{"compound": "Li-Cu-Sn compound Li2CuSn", "space_group": "F-43m", "system": "r2SCAN structure", "method": "r2SCAN + SOC", "product ρλ of resistivity and mean free path (constant mean free path) [×10⁻¹⁶ Ω m²]": 11.3}